otherwise Cl-covered Ge(001)-2×1, reaction SnCl4(g) → SnCl3* + Cl* (dissociative adsorption) at the two atoms of one dimer (bare Ge and bare Ge), 2.56 nm² cell / r2SCAN+rVV10 / TS distance between the Sn and Ge atoms that become bonded 3.45 angstrom / TS distance between the Cl and Ge atoms that become bonded 2.40 angstrom / R(Sn-Cl) in the transition-state geometry, bond broken 2.48 angstrom / lower bound on the TS imaginary frequency 52 1/cm